rhombohedral Cd<sub>3</sub>Hg<sub>2</sub>S<sub>3</sub>Se<sub>2</sub>(11-20) surface (R3m), 6.4 Å slab
functional: PBE+D3(BJ)
conduction band minimum below the vacuum level: 4.19 eV

rhombohedral Bi<sub>2</sub>Te<sub>2</sub>Se (R-3m), sheet, number of layers: 2
functional: HSE06 hybrid DFT
conduction band minimum below the vacuum level: 4.52 eV

monoclinic ordered AlP<sub>0.75</sub>As<sub>0.25</sub>(010) surface (Cm), 7.8 Å slab
functional: HSE06 hybrid DFT
conduction band minimum below the vacuum level: 4.13 eV

NaCl-type lithium hydride(110) surface, 5.7 Å slab
functional: GGA-PBE
conduction band minimum below the vacuum level: 1.15 eV

ZrTiO4 (C2/m), (100) surface, 12.1 Å film
functional: DFT-LDA
conduction band minimum below the vacuum level: 4.71 eV

monoclinic ordered Hf<sub>0.5</sub>Zr<sub>0.5</sub>S<sub>2</sub> (C2/m), sheet, number of layers: 2
functional: GGA-PBE
conduction band minimum below the vacuum level: 5.31 eV

LiScTe2 (R3m), (11-20) surface, 9.2 Å film
functional: GGA-PBE
conduction band minimum below the vacuum level: 3.92 eV

hexagonal Li<sub>3</sub>As (trilithium arsenide) (P6/mmm), (11-20)-oriented surface, 4.5 Å slab
functional: GGA-PBE
conduction band minimum below the vacuum level: 2.30 eV

monoclinic AsPS<sub>3</sub> (P2<sub>1</sub>/c), sheet, number of layers: 2
functional: PBE+D3(BJ)
conduction band minimum below the vacuum level: 3.89 eV

rutile germanium oxide(100) surface, 9.0 Å slab
functional: PBE+D3(BJ)
conduction band minimum below the vacuum level: 6.41 eV

Bi<sub>2</sub>Te<sub>3</sub> (bismuth(III) telluride), sheet
functional: HSEsol
conduction band minimum below the vacuum level: 4.55 eV

periclase (magnesia), (001)-oriented surface, 10.5 Å slab
functional: r2SCAN meta-GGA
conduction band minimum below the vacuum level: 1.15 eV
measured: MgO (Fm-3m): electron affinity = 0.85 eV

monoclinic Ga<sub>2</sub>Al<sub>2</sub>GeO<sub>8</sub>(001) surface (C2/m), 15.2 Å slab
functional: r2SCAN+D3(BJ)
conduction band minimum below the vacuum level: 4.84 eV

Mo4Se7S, sheet
functional: r2SCAN meta-GGA
remark: doubtful
conduction band minimum below the vacuum level: 3.80 eV

Bi<sub>3</sub>SbSe<sub>3</sub>Te<sub>3</sub>, neutral tellurium vacancy (next to 3 Bi) in a sheet, periodic cell with 20 atoms
functional: GGA-PBE
remark: doubtful
conduction band minimum below the vacuum level: 4.65 eV

rhombohedral BiSbTe<sub>3</sub> (R3m), sheet, 1 ML
functional: r2SCAN+D3(BJ)
remark: doubtful
conduction band minimum below the vacuum level: 4.19 eV